Compound & Space group & Case & Functional & Remark & Result \\
\hline
molybdenum phosphide & P$\bar{6}$m2, #187 & unsupported (11$\bar{2}$0) film with a thickness of 1.78 nm, made, 11 atomic layers & r²SCAN & magnetic here, unlike the bulk, perhaps spuriously; functionals differ widely on its moments & largest atomic magnetic moment 1.38 μB; lowest atomic magnetic moment (negative if opposed to the largest) -0.03 μB; net sum of the atomic magnetic moments (per 22-atom cell) 3.12 μB \\
interface between NaCl-type TaC(001) and fcc Cu(111) & - & listed from the bottom up, matched at 5:9 surface cells, strained by up to 1%, each crystal's close-packed rows turned from the last one's by 16° & PBEsol+SOC + Landauer transport & the same calculation in r2SCAN missed its lab check on sharp joins of pure metals; an idealized interface & specific resistance 1.38 fΩ m²; mean electron reflection probability (incident from the lower TaC) 55.0 %; mean electron reflection probability (incident from the upper Cu) 62.0 %; Landauer conductance per area 0.4226 ×10¹⁵ S/m² \\
amorphous indium gallium zinc oxide with an atomic ratio of In:Ga:Zn = 1:4:1 & - & O atom (bonded to 3 Ga; 3.26 Å from the defect) at interstitial H (charge -1; as a hydroxyl; nearest metals Ga at 2.4 Å, Ga at 2.5 Å, Ga at 2.9 Å, In at 3.1 Å and Ga at 3.3 Å) & r²SCAN & not checked against measurements; a learned potential made the glass; metals trap two of the electrons, and in HSE06 such forms are almost never as stable as charge +1; without the cell's charged background, about 0.2 eV higher per unit of positive charge; with the core hole its sign may differ & initial-state O 1s binding-energy shift (relative to its element's mean in the defect-free film) 0.42 eV; initial-state O 1s binding-energy shift (relative to the same atom without the defect) -0.04 eV \\
the gas-phase dissociative electron attachment e⁻ + SeCl → Se⁻ + Cl & - & - & r²SCAN-D4//ωB97X-D3(BJ) & not checked against measurements & thermochemical threshold energy at 0 K 0.79 eV \\